DFT results

C_Te–V_Te complex with both defects in the same Te plane of free-standing monolayer 2H-MoTe2 was studied in dielectric-dependent range-separated hybrid r2SCAN, where its lowest-energy charge state for a mid-gap Fermi level equals 0.00 e, its maximum stable charge state equals 1 e and its most negative stable charge state equals -1 e.